1. one K atom on free-standing graphene with a divacancy whose 4 rim atoms are replaced by O, at the transition state for passing through: r²SCAN+rVV10 distance from the sheet's mid-plane 0.00 Å, Bader charge of K 0.85 e, Hirshfeld moment of K 0.00 μB, net spin moment 0 μB, shortest K-O distance 2.27 Å, shortest K-C distance 2.69 Å
2. dissociation of adsorbed C$_{2}$H$_{2}$ into 2 adsorbed CH on Ir(111) at a B precoverage of 23.3 nm⁻², slab area 1.03 × 10⁻¹⁴ cm² per cell: r²SCAN+rVV10//rev-vdW-DF2 (remark: the same calculation in rev-vdW-DF2 missed its lab check on clean surfaces' barriers; the surface itself rearranges; the layer rearranges into a lower form than its reference; the saddle has no imaginary mode on a rigid slab; the layer rearranges into a higher form than its reference, and a lower one may exist; the search may have missed a lower arrangement of the layer) reverse activation barrier from the separately adsorbed products 2.62 eV
3. amorphous Al2O3 with 7.2 OH per nm², reaction InMe3 → InC2H6* + CH3* (InMe3 = trimethylindium), 1.11 nm² cell: HSE06-D3(BJ)//r²SCAN+rVV10 (remark: not checked against measurements; one patch of a glass that a learned potential made; the slab has a lower form) reaction energy (from the separated reactants to the adsorbed products, with the surface annealed) -1.42 eV
4. gas-phase dissociation MoCp → Mo + Cp: PBE0-D3(BJ)//ωB97X-D3(BJ) (remark: not checked against measurements) bond dissociation energy at 0 K 2.21 eV
5. the second transition state in the aqueous cleavage of the Si-O bond of Si(C3H7)(OH)2-OSiH3 (a cluster model of a low-k film or a silane's monolayer) by water, 3 further explicit waters, in pure water, associative path; at this point: Si-O breaks and 2 H transfers: B3LYP-D4/C-PCM Si-O distance (bond to the leaving group) 1.843 Å, magnitude of the imaginary frequency 469 cm-1
6. thermally activated (plasma-free) ALD of RuAl on RuAl(100) with Al termination, exposures in the order RuO4, AlCl3, H2, doses: 10 Pa for 2 s then 100 Pa for 10 s then 100 Pa for 10 s, with 5 s purges: a mean-field microkinetic model on RPBE//rev-vdW-DF2 (worse than guessing on published processes) (remark: this model missed its lab check; saturation is unsure, as dense layers rebuild the surface; no growth of RuAl, with solid Al2O3 favoured; that may be false, as this functional puts deposition too far uphill; not yet steady) net Al growth per cycle (300 °C) 0.00 atoms/nm², net Ru growth per cycle (300 °C) 0.00 atoms/nm²
7. WCl⁻ formation by electron attachment to gas-phase WClBr with loss of a neutral bromine atom: ωB97M-V//ωB97X-D3(BJ) (remark: not checked against measurements; includes a large, rough spin-orbit shift; a ground state's spin is unsure) thermochemical threshold energy at 0 K 2.17 eV
8. amorphous In-Ga-Zn oxide (In:Ga:Zn = 5:1:3), O atom (bonded to 1 In, 1 Ga and 1 Zn; 3.04 Å from the defect) at an O vacancy holding one H (charge +1; as H on metal; the missing O was bonded to 2 In, 1 Ga and 1 Zn; nearest metals Ga at 2.0 Å, In at 2.3 Å, In at 2.5 Å, Zn at 2.5 Å and In at 3.4 Å): HSE06 on r²SCAN geometries (remark: such values missed their lab check; a learned potential made the glass; the sign means little, as η is near 1) quadrupole coupling C_Q of ¹⁷O 5.90 MHz
9. gas-phase DI channel e⁻ + GeCl$_{2}$Br → 2e⁻ + GeCl$_{2}$⁺ + Br: B2GP-PLYP-D3(BJ)//ωB97X-D3(BJ) (remark: not checked against measurements) thermochemical threshold energy at 0 K 11.48 eV
10. SiMe3(OH) adsorbed on fluorinated monoclinic HfO2(-111), with 18.3 F per nm², not dissociated, surface concentration 0.76E14 cm-2: r²SCAN+rVV10 (remark: the surface is metastable, as it has a lower form; a bond of the surface opens) deformation energy of the surface 0.79 eV, deformation energy of the adsorbate 0.22 eV, interaction energy of the deformed adsorbate and surface -2.53 eV, nonlocal dispersion term of the adsorption energy -0.42 eV
11. gas-phase reaction Mg(vinyl)2 → Mg(vinyl) + vinyl: ωB97M(2)//PBE0-D3(BJ) (remark: not checked against measurements) bond dissociation enthalpy at 298 K 297.9 kJ/mol
12. H interstitial defect in amorphous Ga$_{2}$O$_{3}$, sample #7 (180 atoms), Fermi level at the CBM, relative to ½H$_{2}$: DD-PBE0 (remark: a learned potential made the glass; not checked against measurements; includes a lasting rearrangement of the glass) formation energy at the most stable site (charge -1, as a hydroxyl beside two trapped electrons) -1.03 eV
13. isolated neutral Na–Ta diatomic system, lowest electronic state found, relative to the separated-atom limit: scalar-relativistic ωB97M-V (remark: not checked against measurements; lacks spin-orbit coupling, which matters here) interaction energy (0.9 Å apart) 140.7 eV, interaction energy (1 Å apart) 92.98 eV, interaction energy (1.1 Å apart) 62.55 eV, interaction energy (1.2 Å apart) 41.79 eV, interaction energy (1.3 Å apart) 27.64 eV, interaction energy (1.4 Å apart) 18.46 eV
14. amorphous In-Ga-Zn oxide (In:Ga:Zn = 4:1:1), O atom (bonded to 4 In; 3.72 Å from the defect) at interstitial H (charge -1; as H on metal; nearest metals In at 1.8 Å, In at 2.5 Å, In at 2.9 Å, Zn at 3.3 Å and Zn at 3.5 Å): r2SCAN meta-GGA (remark: such values missed their lab check; a learned potential made the glass; usually not the lowest form at this charge; includes a lasting rearrangement of the glass) quadrupole coupling C_Q of ¹⁷O 2.70 MHz, field-gradient asymmetry η 0.56
15. gas-phase reaction Zn(N(CH3)2)(C2H5) → ZnH(C2H5) + CH3NCH2: RPBE//PBE0-D3(BJ) (remark: the same calculation in ωB97M-V missed its lab check on main-group barriers) activation enthalpy at 298 K (one step) 161.1 kJ/mol
16. NH$_{2}$* + O* → NH* + OH* on Mo(321): optB88-vdW//rev-vdW-DF2 (remark: not checked against measurements) reaction energy (each species adsorbed separately) 0.40 eV
17. WSi$_{2}$ [No. 139], germanium-on-silicon substitution: DFT (PBEsol) (remark: not checked against measurements) formation energy relative to that of Ge's most stable site (extreme W-rich limit, where a native defect costs no energy) 0.00 eV, formation energy relative to that of Ge's most stable site (extreme Si-rich limit, where a native defect costs no energy) 0.00 eV, formation energy relative to that of Ge's most stable site (chemical potentials midway between their two extremes) 0.00 eV
18. TaN [No. 225], under uniaxial tension along [111], all other stress components relaxed: r2SCAN meta-GGA (remark: in r2SCAN the structure is unstable, or nearly so, even before it's strained) volume change (at 1% tensile strain) 0.1 %, volume change (at 2.5% tensile strain) 0.3 %, volume change (at 5% tensile strain) 0.7 %, volume change (at 7.5% tensile strain) 1.1 %, volume change (at 10% tensile strain) 1.5 %, volume change (at 12.5% tensile strain) 1.9 %
19. the reaction SiBrCl2* → SiCl2* + Br* on Si-terminated TiSi(210) (axes b < c < a): r²SCAN+rVV10//rev-vdW-DF2 (remark: not checked against measurements) reaction energy (each species adsorbed separately) -0.05 eV
20. amorphous In-Zn oxide (In:Zn = 1:3), In atom (with a share of the trapped electrons; neighbours O at 2.17, 2.18, 2.18 and 2.28 Å; nearest metal Zn at 2.86 Å; 1.93 Å from the defect) at an O vacancy (charge 0; the missing O was bonded to 2 In and 2 Zn; nearest metals Zn at 1.6 Å, Zn at 1.8 Å, In at 1.9 Å, In at 2.8 Å and Zn at 2.9 Å): HSE06 on r²SCAN geometries (remark: such values missed their lab check, which had only other elements; a learned potential made the glass) quadrupole coupling C_Q of ¹¹⁵In -117 MHz, field-gradient asymmetry η 0.84
21. reaction MoO2Cl2* + Si* → MoO2Cl* + SiCl* on Si-terminated tetragonal MoSi2(112) precovered with 16.9 Si per nm², slab area 1.24 × 10⁻¹⁴ cm² per cell: rev-vdW-DF2 (remark: the layer has a lower arrangement that the search missed; the surface itself rearranges; the layer rearranges into a lower form than its reference; the barrier may be too low, as DFT didn't follow the whole path; DFT didn't follow the whole path) Mo-Cl distance in the transition state (breaking bond) 2.40 Å, Cl-Si distance in the transition state (forming bond) 3.62 Å, magnitude of the transition state's imaginary frequency (rigid slab) 47 cm-1, net Bader charge on the adsorbate in the transition state -2.81 e, zero-point correction to the forward barrier -0.01 eV
22. Pt(CH$_{3}$)$_{2}$ + Si$_{2}$H$_{6}$ → Pt(SiH$_{3}$)$_{2}$(CH$_{3}$)$_{2}$ (gas phase, oxidative addition): CCSD(T)//ωB97X-D3(BJ) (remark: the same calculation in ωB97M-V missed its lab check on transition metals' reaction enthalpies; a species has a lower, rearranged form) reaction enthalpy at 298 K -160.9 kJ/mol
23. amorphous-phase Ta$_{2}$O$_{5}$, reaction Ta-O + HF → Ta-F + H-O of one molecule with one Ta-O bond, for one 1.89 Å Ta–O bond selected for low product energy, attacked Ta coordinated by 6 O, leaving O by 2 Ta, Ta–O–Ta angle 151°: PBE0-D3(BJ) on r²SCAN+rVV10 geometries (remark: the same calculation in r2SCAN+rVV10 missed its lab check on reaction energies; a learned potential made the glass; other bonds change too; the search is unsure in glasses with a metal; the molecule splits at another bond first; the attacked bond doesn't fully break) reaction energy (from the free gas and the empty glass, negative if favourable) -1.14 eV
24. O vacancy near the SiO$_{2}$/Si$_{3}$N$_{4}$ interface, 2.7 Å from interface 1 in a-SiO$_{2}$, coordinated by 2 Si: r2SCAN meta-GGA (remark: one site in one model; the same calculation in HSE06 missed its lab check) transition level above valence band of amorphous Si3N4 (+2/+1) 0.10 eV, transition level above valence band of amorphous Si3N4 (+1/0) 0.42 eV, transition level above valence band of amorphous Si3N4 (0/-1) 2.98 eV
25. a 5-atom Pt cluster on Si(111), with one CH3 on each top Si atom, lowest form found, unreacted with the surface: r²SCAN+rVV10 (remark: this method missed its lab check; a larger cell may hold a lower, longer shape; rests on an intact structure that is metastable against reacting with the surface) energy per atom relative to the bulk metal 2.70 eV, binding energy per atom against free atoms (positive if bound) 3.41 eV, energy to split into adsorbed clusters of 3 and 2 atoms 2.34 eV
26. low-cristobalite SiO$_{2}$(101) with 4.9 single silanol groups per square nanometre, reaction O-SiMe3* + [AlMe2(OiPr)]2 → O-Al2Me3(OiPr)2* + SiMe4 (inhibitor's displacement; following O-H* + SiMe3(NMe2) → O-SiMe3* + HNMe2; the grafted Si is bonded to one O of the surface), slab model with a 1.63 nm² lateral cell: r²SCAN+rVV10 Al-O distance at the transition state (a bond that the reaction forms) 4.87 Å, Si-C distance at the transition state (a bond that the reaction forms) 1.98 Å, Si-O distance at the transition state (a bond that the reaction breaks) 2.34 Å, Al-C distance at the transition state (a bond that the reaction breaks) 2.18 Å, lower bound on the transition state's imaginary frequency 80 cm-1
27. gas-phase dissociative ionization e⁻ + BiPh2 → BiPh⁺ + Ph + 2 e⁻: PBE0-D3(BJ)//ωB97X-D3(BJ) (remark: not checked against measurements) thermochemical threshold energy at 0 K 9.43 eV
28. ZnInGaO$_{4}$ [No. 160], V_O, charge-neutral defect on the oxygen site surrounded by 3 Ga and 1 Zn in an ordered structural model: DFT (PBEsol) (remark: its small supercell probably lowers the symmetry; a lower structure may have been missed; this charge state may not be the stable one) distance from the vacant site to Ga (the 3 nearest Ga) 1.81 Å, distance from the vacant site to Zn (the nearest Zn) 2.61 Å
29. clean tungsten (110) surface, reaction Mo(CO)6 → Mo(CO)6* (between the inhibitors) at a full inhibitor layer of 2,2,6,6-tetramethyl-3,5-heptanedione (enol) (bound by Hthd → C11H19O2* + ½ H2; 1.3 per nm²), cell footprint 1.48 nm², gas pressure set to 10 Pa: transition-state theory on r²SCAN+rVV10 (remark: not checked against measurements; from a constrained structure, not a true saddle; its electronic state is in doubt; the top may be a constrained point on the way into the layer; with estimated vibrations) log10 of the net rate per site in s⁻¹, ignoring competing reactions (150 °C) -8.6, log10 of the net rate per site in s⁻¹, ignoring competing reactions (250 °C) -7.4, log10 of the net rate per site in s⁻¹, ignoring competing reactions (350 °C) -6.5
30. GaN, arsenic-on-nitrogen substitution, charge +1, spin 1/2, about C1 symmetry, nucleus: Ga with 3 N at 1.92 to 1.93 Å and 1 As at 2.28 Å, 2.28 Å from the atom with the most spin: HSE06 hybrid DFT quadrupole coupling eQVzz/h of ⁶⁹Ga 16.2 MHz, field-gradient asymmetry η 0.35, net spin on the atom (in its Voronoi cell) 0.004 electrons, net s spin on the atom (in its PAW sphere) -0.003 electrons, net p spin on the atom (in its PAW sphere) -0.003 electrons, net d spin on the atom (in its PAW sphere) 0.005 electrons
31. RhGe [No. 62], geometry optimized at the r²SCAN level, axis convention b < a < c: r²SCAN+SOC + Boltzmann transport with a constant mean free path (remark: the same calculation in r2SCAN missed its lab check; a component's sign depends on the scattering that is assumed; so anisotropic that a polycrystal's value can lie far from the mean) ordinary weak-field Hall coefficient at 295 K (negative if electron-like) (field along a) 4.22 ×10⁻¹⁰ m³/C, ordinary weak-field Hall coefficient at 295 K (negative if electron-like) (field along b) -1.99 ×10⁻¹⁰ m³/C, ordinary weak-field Hall coefficient at 295 K (negative if electron-like) (field along c) 4.83 ×10⁻¹⁰ m³/C, ordinary weak-field Hall coefficient at 295 K (negative if electron-like) (averaged over directions) 2.35 ×10⁻¹⁰ m³/C
32. Si$_{0.5}$Ge$_{0.5}$(100)-(2×1):H (one H per dimer atom), etch step (*Ge)(*GeH)(*Si)SiH + H2O2(g) → (*Ge)(*GeH)SiH(OH) + *Si(OH) (H2O2 breaking the Si-Si back bond), 1.22 nm² surface cell, reaction at Si breaking its 2.36 Å bond, initial-state bond distances 1.49 Å (H), 2.36 Å (Si), 2.40 Å (Ge) and 2.45 Å (Ge): rev-vdW-DF2//r²SCAN+rVV10 (remark: not checked against measurements; one random arrangement of the alloy) reaction energy (from the separated reactants to the product) -3.98 eV